First-principles data

bare, unpassivated NiSi(010) (space group No. 62, Pnma setting, b shortest), Cl atom (bonded to Si of the surface; one of 2 alike) of reacted SOCl2 (split into OS (on Ni and Si) and 2 × Cl (on Si)), coverage 0.89 per nm² / r2SCAN+rVV10 (remark: the thin slab distorts; the surface is metastable, as it has a lower form; other products may be lower) / bond length Cl-Si (to the surface) 2.07 Å / height above the adsorbate-free surface's top heavy atom 2.1 Å
bare C54-TiSi2(001), Cl atom (bonded to Si, and to Ti of the surface) of intact adsorbed SiMe3Cl, coverage 0.64 per nm² / r2SCAN+rVV10 (remark: the thin slab distorts; the surface is metastable, as it has a lower form; at best metastable, as a reacted form is lower) / bond length Cl-Si 2.14 Å / bond length Cl-Ti (to the surface) 2.66 Å / height above the adsorbate-free surface's top heavy atom 2.7 Å
a-Al2O3 functionalized with OH at 7.2 groups/nm², Cl atom (bonded to Si; accepting an H bond from O) of intact adsorbed SiH2Cl2, coverage 0.90 per nm² / r2SCAN+rVV10 (remark: one small patch, and a learned potential made the glass; the surface is metastable, as it has a lower form; a bond of the surface opens) / bond length Cl-Si 2.07 Å / hydrogen-bond length from H to its acceptor (accepted from O) 2.58 Å / height above the adsorbate-free surface's top heavy atom 1.3 Å
α-cristobalite SiO2(101) surface with 4.9 single silanol groups per nm², Cl atom (in Cl2HOSi; bonded to Si; one of 2 alike) of the adsorbed product of the step O-SiCl3* + H2O → O-SiCl2(OH)* + HCl (earlier: SiCl4 binds at O-H and loses Cl as HCl), coverage 0.61 per nm² / r2SCAN+rVV10 (remark: the product may have lower forms) / bond length Cl-Si 2.03 Å / height above the adsorbate-free surface's top heavy atom 2.0 Å
clean CoSi2(111) with the surface stacking sequence Si/Co/Si, Cl atom (in Cl2Si; bonded to Si; one of 2 alike) of reacted SiCl4 (split into Cl2Si (on Co) and 2 × Cl (on Co and Si)), coverage 0.91 per nm² / r2SCAN+rVV10 (remark: other products may be lower) / bond length Cl-Si 2.05 Å / height above the adsorbate-free surface's top heavy atom 2.9 Å
adsorbate-free Ir(111), Cl atom (bonded to Si, and to Ir of the surface; one of 3 alike) of intact adsorbed SiCl4, coverage 0.98 per nm² / r2SCAN+rVV10 (remark: at best metastable, as a reacted form is lower) / bond length Cl-Si 2.35 Å / bond length Cl-Ir (to the surface) 2.42 Å / height above the adsorbate-free surface's top heavy atom 2.5 Å
clean m-HfO2(-111), Cl atom (bonded to Si, and to Hf of the surface; one of 2 alike) of intact adsorbed SiCl4, coverage 0.76 per nm² / r2SCAN+rVV10 (remark: at best metastable, as a reacted form is lower) / bond length Cl-Si 2.21 Å / bond length Cl-Hf (to the surface) 2.83 Å / height above the adsorbate-free surface's top heavy atom 1.3 Å
bare Si(100) slab with p(2×2) dimer buckling, Cl atom (bonded to Si of the surface) of the adsorbed product of the step MoO2Cl2 → MoO2Cl* + Cl*, coverage 0.85 per nm² / r2SCAN+rVV10 (remark: the product may have lower forms) / bond length Cl-Si (to the surface) 2.07 Å / height above the adsorbate-free surface's top heavy atom 1.6 Å
Ru(0001), with a quarter layer of O in hcp hollows (2×2), Cl atom (in Cl2Si; bonded to Si, and to Ru of the surface) of reacted SiHCl3 (split into Cl2Si (on O and Ru), H (on Ru) and Cl (on Ru)), coverage 0.99 per nm² / r2SCAN+rVV10 (remark: other products may be lower) / bond length Cl-Si 2.19 Å / bond length Cl-Ru (to the surface) 2.47 Å / height above the adsorbate-free surface's top heavy atom 1.3 Å
bare TiN(100), Cl atom (in C3H7Cl2Si; bonded to Si, and to Ti of the surface; one of 2 alike) of reacted Si(nPr)Cl3 (split into C3H7Cl2Si (on Ti) and Cl (on Ti)), coverage 0.86 per nm² / r2SCAN+rVV10 (remark: other products may be lower) / bond length Cl-Si 2.23 Å / bond length Cl-Ti (to the surface) 2.66 Å / height above the adsorbate-free surface's top heavy atom 2.6 Å
bare Ge(100) slab with p(2×2) dimer buckling, Cl atom (in Cl2HSi; bonded to Si; one of 2 alike) of reacted SiHCl3 (split into Cl2HSi (on Ge) and Cl (on Ge)), coverage 0.78 per nm² / r2SCAN+rVV10 (remark: other products may be lower) / bond length Cl-Si 2.07 Å / height above the adsorbate-free surface's top heavy atom 1.5 Å
bare Mo(110), Cl atom (bonded to Si; one of 2 alike) of intact adsorbed Si2Cl6, coverage 0.89 per nm² / r2SCAN+rVV10 (remark: at best metastable, as a reacted form is lower) / bond length Cl-Si 2.04 Å / height above the adsorbate-free surface's top heavy atom 5.5 Å
bare a-InGaZnO4, Cl atom (in Cl2HSi; bonded to Si, and to Zn of the surface) of reacted SiHCl3 (split into Cl2HSi (on O and Zn) and Cl (on Ga)), coverage 0.86 per nm² / r2SCAN+rVV10 (remark: one small patch, and a learned potential made the glass; other products may be lower) / bond length Cl-Si 2.16 Å / bond length Cl-Zn (to the surface) 2.42 Å / height above the adsorbate-free surface's top heavy atom 0.5 Å
adsorbate-free W(110), Cl atom (bonded to Si, and to W of the surface; one of 3 alike) of intact adsorbed SiHCl3, coverage 0.88 per nm² / r2SCAN+rVV10 (remark: at best metastable, as a reacted form is lower) / bond length Cl-Si 2.05 Å / bond length Cl-W (to the surface) 2.80 Å / height above the adsorbate-free surface's top heavy atom 2.8 Å
β-Si3N4 (0001) with surface densities of 6.0 nm⁻² for NH2 and 6.0 nm⁻² for NH, Cl atom (in ClHSi; bonded to Si; accepting 2 H bonds from N) of the adsorbed product of the step N-H* + N-SiHCl2* → (N)2SiHCl* + HCl (earlier: SiHCl3 binds at N-H and loses Cl as HCl), coverage 0.67 per nm² / r2SCAN+rVV10 (remark: the product may have lower forms) / bond length Cl-Si 2.11 Å / shortest hydrogen-bond length from H to its acceptor (accepted from N) 2.52 Å / height above the adsorbate-free surface's top heavy atom 1.8 Å
gaseous dichlorodimethylsilane (SiMe2Cl2), Cl atom (bonded to Si; one of 2 alike), isolated molecule / r2SCAN+rVV10 / bond length Cl-Si 2.06 Å